Q: What does r2SCAN give for BaPtO3 (P63mc, No. 186)?
A: The net magnetic moment μ is 0.00 μB per atom.